| compound | symmetry | system | theory | atomic volume [A^3/atom] |
|---|---|---|---|---|
| Mg$_{6}$Ir$_{2}$Ag | P$\bar{3}$m1 | - | HSE12s | 17.0 |
| VCrCo$_{6}$ | P$\bar{6}$m2 | - | rVV10 | 10.8 |
| BaSrAg2Au2Sn2Se8 | P2 | - | PET-MAD-S 1.6 (machine-learned potential) | 28.1 |
| TaWSSe3 | P-3m1 | at 8 GPa | vdW-DF2 | 20.5 |